Computed values

## Cu5O(PO4)3 in P2_1/m, #11
r²SCAN results
PDOS(E_F) of copper 3d orbitals per eV per atom of Cu: 0.24
PDOS(E_F) of phosphorus 3p orbitals per eV per atom of P: 0.004
PDOS(E_F) of oxygen 2p orbitals per eV per atom of O: 0.13